DFT results

BiAuPd$_{6}$Ba$_{2}$ in R$\bar{3}$ by DFT (r2SCAN) -> interband part of Im ε(ω) at a photon energy of 0.5 eV 67, interband part of Im ε(ω) at a photon energy of 0.75 eV 46, interband part of Im ε(ω) at a photon energy of 1 eV 31, interband part of Im ε(ω) at a photon energy of 1.25 eV 23, interband part of Im ε(ω) at a photon energy of 1.5 eV 20, interband part of Im ε(ω) at a photon energy of 2 eV 15
InTl$_{2}$Se$_{3}$ in C2/c by r2SCAN+rVV10 -> interband part of Im ε(ω) at a photon energy of 0.5 eV 23, interband part of Im ε(ω) at a photon energy of 0.75 eV 8.8, interband part of Im ε(ω) at a photon energy of 1 eV 4.8, interband part of Im ε(ω) at a photon energy of 1.25 eV 3.8, interband part of Im ε(ω) at a photon energy of 1.5 eV 6.0, interband part of Im ε(ω) at a photon energy of 2 eV 13
MoZrMg in P4/nmm by DFT (r2SCAN) -> interband part of Im ε(ω) at a photon energy of 0.5 eV 71, interband part of Im ε(ω) at a photon energy of 0.75 eV 51, interband part of Im ε(ω) at a photon energy of 1 eV 48, interband part of Im ε(ω) at a photon energy of 1.25 eV 43, interband part of Im ε(ω) at a photon energy of 1.5 eV 26, interband part of Im ε(ω) at a photon energy of 2 eV 23
ZnAu$_{4}$Mg$_{2}$Ge in R$\bar{3}$m by DFT (r2SCAN) -> interband part of Im ε(ω) at a photon energy of 0.5 eV 66, interband part of Im ε(ω) at a photon energy of 0.75 eV 59, interband part of Im ε(ω) at a photon energy of 1 eV 49, interband part of Im ε(ω) at a photon energy of 1.25 eV 41, interband part of Im ε(ω) at a photon energy of 1.5 eV 41, interband part of Im ε(ω) at a photon energy of 2 eV 30
RhSc$_{2}$ in I4/mcm by DFT (r2SCAN) -> interband part of Im ε(ω) at a photon energy of 3 eV 13, interband part of Im ε(ω) at a photon energy of 5 eV 7.9
ZrScCSe in P6$_{3}$mc by DFT (r2SCAN) -> interband part of Im ε(ω) at a photon energy of 0.5 eV 0.03, interband part of Im ε(ω) at a photon energy of 0.75 eV 0.39, interband part of Im ε(ω) at a photon energy of 1 eV 1.3, interband part of Im ε(ω) at a photon energy of 1.25 eV 3.9, interband part of Im ε(ω) at a photon energy of 1.5 eV 7.6, interband part of Im ε(ω) at a photon energy of 2 eV 9.1
In$_{3}$Mg in Pm$\bar{3}$m by DFT (r2SCAN) -> interband part of Im ε(ω) at a photon energy of 0.5 eV 87, interband part of Im ε(ω) at a photon energy of 0.75 eV 159, interband part of Im ε(ω) at a photon energy of 1 eV 112, interband part of Im ε(ω) at a photon energy of 1.25 eV 46, interband part of Im ε(ω) at a photon energy of 1.5 eV 31, interband part of Im ε(ω) at a photon energy of 2 eV 15
NiTi$_{4}$N$_{2}$ in Cmcm by DFT (r2SCAN) -> interband part of Im ε(ω) at a photon energy of 0.5 eV 65, interband part of Im ε(ω) at a photon energy of 0.75 eV 43, interband part of Im ε(ω) at a photon energy of 1 eV 30, interband part of Im ε(ω) at a photon energy of 1.25 eV 24, interband part of Im ε(ω) at a photon energy of 1.5 eV 23, interband part of Im ε(ω) at a photon energy of 2 eV 19
TiPd6Cu in P4/mmm by DFT (r2SCAN) -> interband part of Im ε(ω) at a photon energy of 0.5 eV 52, interband part of Im ε(ω) at a photon energy of 0.75 eV 55, interband part of Im ε(ω) at a photon energy of 1 eV 42, interband part of Im ε(ω) at a photon energy of 1.25 eV 30, interband part of Im ε(ω) at a photon energy of 1.5 eV 41, interband part of Im ε(ω) at a photon energy of 2 eV 43
Ga$_{4}$PtRhY$_{2}$ in Amm2 by DFT (r2SCAN) -> interband part of Im ε(ω) at a photon energy of 3 eV 12, interband part of Im ε(ω) at a photon energy of 5 eV 10
Sn$_{4}$Co in Fdd2 by DFT (r2SCAN) -> interband part of Im ε(ω) at a photon energy of 0.5 eV 77, interband part of Im ε(ω) at a photon energy of 0.75 eV 52, interband part of Im ε(ω) at a photon energy of 1 eV 46, interband part of Im ε(ω) at a photon energy of 1.25 eV 43, interband part of Im ε(ω) at a photon energy of 1.5 eV 38, interband part of Im ε(ω) at a photon energy of 2 eV 38
Ag$_{3}$BaTe$_{3}$ in P6$_{3}$/m by r2SCAN+rVV10 -> interband part of Im ε(ω) at a photon energy of 3 eV 7.0, interband part of Im ε(ω) at a photon energy of 5 eV 7.8